A neutral In vacancy (site 3 of 5) in Ba2AgIn7 [P-4m2] (30-atom simulation cell) was studied in r²SCAN+SOC, where its density of electronic states g(E) within roughly 0.4 eV on either side of the Fermi level equals 0.376 states/eV per atom.